Simulation summary

GFN1-xTB (tight binding) gives Pb4SnSeTe4 (Imm2) (-1.2% uniaxial strain along [001]) an energy relative to the unstrained structure of 0.679 meV atom⁻¹ and a uniaxial stress (tension positive) of -0.628 GPa.
PBE+D3(BJ) predicts that Hf2ZrS5Te (P3m1) (+2.4% biaxial strain in the (0001) plane, other dimensions held) has an energy relative to the unstrained structure of 10.16 meV atom⁻¹ and a direction-averaged in-plane stress σ_ip (positive for tension) of 2.997 GPa.
PET-MAD-S 1.6 (machine-learned potential) predicts that AgCuS (Cmcm) (+0.75% biaxial strain in the (100) plane) has an energy relative to the unstrained structure of 0.305 meV atom⁻¹ and a direction-averaged in-plane stress σ_ip (positive for tension) of 0.316 GPa.
MACE-MPA-0 (machine-learned potential) predicts that ordered CdS0.5Se0.5 (P-4m2, #115) (biaxially strained by +3% in the (110) plane, cell otherwise fixed) has an energy relative to the unstrained structure of 13.84 meV atom⁻¹ and a direction-averaged in-plane stress σ_ip (positive for tension) of 2.465 GPa.